DFT results

When In2Sb2SeSTe4 (Cm) is calculated with optB88-vdW (remark: doubtful: it includes the strain energy of another functional's geometry), the ΔH_mix relative to InSbSeTe₂ (C2/m) and InSbSTe₂ (C2/m) is 3.413 meV/atom.